Relaxed structures from a DFT study of Mo(acac)3 adsorbed on Mo(110) precovered with 1.1 acac per nm²

They can include metastable forms and reference structures, such as a clean host or a free molecule. Learned potentials proposed many of the starting structures, and made any amorphous part.

A slab (C10H14Mo100O4), relaxed in rev-vdW-DF2 with the first 50 atoms held:
128
Lattice="13.6343 0 0 -4.5448 12.8545 0 0 0 27.5" pbc="T T F"
Mo 0 0 6
Mo 2.727 0 6
Mo 5.454 0 6
Mo 8.181 0 6
Mo 10.907 0 6
Mo -0.909 2.571 6
Mo 1.818 2.571 6
Mo 4.545 2.571 6
Mo 7.272 2.571 6
Mo 9.998 2.571 6
Mo -1.818 5.142 6
Mo 0.909 5.142 6
Mo 3.636 5.142 6
Mo 6.363 5.142 6
Mo 9.089 5.142 6
Mo -2.727 7.713 6
Mo 0 7.713 6
Mo 2.727 7.713 6
Mo 5.454 7.713 6
Mo 8.181 7.713 6
Mo -3.636 10.284 6
Mo -0.909 10.284 6
Mo 1.818 10.284 6
Mo 4.545 10.284 6
Mo 7.272 10.284 6
Mo 0.909 1.286 8.226
Mo 3.636 1.286 8.226
Mo 6.363 1.286 8.226
Mo 9.089 1.286 8.226
Mo 11.816 1.286 8.226
Mo 0 3.856 8.226
Mo 2.727 3.856 8.226
Mo 5.454 3.856 8.226
Mo 8.181 3.856 8.226
Mo 10.907 3.856 8.226
Mo -0.909 6.427 8.226
Mo 1.818 6.427 8.226
Mo 4.545 6.427 8.226
Mo 7.272 6.427 8.226
Mo 9.999 6.427 8.226
Mo -1.818 8.998 8.226
Mo 0.909 8.998 8.226
Mo 3.636 8.998 8.226
Mo 6.363 8.998 8.226
Mo 9.089 8.998 8.226
Mo -2.727 11.569 8.226
Mo 0 11.569 8.226
Mo 2.727 11.569 8.226
Mo 5.454 11.569 8.226
Mo 8.181 11.569 8.226
Mo 8.175 0.011 10.439
Mo 1.832 2.598 10.424
Mo 7.273 2.581 10.441
Mo 3.629 5.146 10.446
Mo 6.343 5.137 10.449
Mo -3.639 10.292 10.44
Mo 4.533 10.268 10.447
Mo 7.298 10.289 10.422
Mo 6.36 12.83 10.424
Mo 2.716 -0.001 10.454
Mo 5.451 0 10.45
Mo 13.617 0.013 10.49
Mo -0.908 2.574 10.521
Mo 4.543 2.568 10.451
Mo 10.009 2.569 10.451
Mo -1.802 5.128 10.46
Mo 0.917 5.142 10.455
Mo 9.088 5.146 10.453
Mo -0.007 7.71 10.456
Mo 2.726 7.705 10.474
Mo 5.458 7.697 10.492
Mo 8.16 7.708 10.479
Mo 10.882 7.722 10.464
Mo -0.918 10.281 10.453
Mo 1.81 10.284 10.453
Mo 5.399 11.576 12.532
Mo 3.625 1.287 12.597
Mo 6.353 1.276 12.591
Mo 9.069 1.294 12.586
Mo 5.451 3.828 12.561
Mo 8.174 3.835 12.568
Mo 2.738 3.886 12.566
Mo 1.829 6.432 12.588
Mo 10.064 6.389 12.59
Mo -0.899 6.495 12.559
Mo -1.811 9.015 12.591
Mo 0.914 9.016 12.604
Mo 3.57 9.038 12.624
Mo 6.301 9.136 12.623
Mo -2.686 11.549 12.6
Mo 0.001 11.582 12.594
Mo 2.7 11.586 12.597
Mo 8.253 11.574 12.607
Mo 11.666 1.225 12.735
Mo 0.998 1.314 12.676
Mo 0.042 3.839 12.687
Mo 10.897 3.926 12.68
Mo 7.264 6.341 12.714
Mo 4.565 6.47 12.662
Mo 9.033 9.007 12.718
O 8.727 7.04 14.094
O 12.219 3.913 14.278
O 5.954 6.906 14.288
O 7.953 12.778 14.292
C 0.082 0.554 14.642
C -0.064 1.996 14.637
C 12.149 2.509 14.581
C 6.045 8.255 14.682
C 8.681 8.287 14.767
C 7.344 8.851 14.861
H 3.929 8.456 15.149
H 0.611 2.557 15.305
H 7.316 9.797 15.411
H -3.446 11.655 15.41
H 10.648 8.081 15.616
C 4.92 8.681 15.595
H 10.323 2.732 15.721
C -3.68 12.691 15.711
C 11.321 2.284 15.832
H 4.966 9.756 15.81
H 1.811 0.354 15.914
C 9.638 8.394 15.921
H 11.199 1.21 16.028
H 9.689 9.434 16.273
H 4.972 8.118 16.546
H -4.273 12.652 16.645
H 11.822 2.752 16.701
H 9.307 7.759 16.763
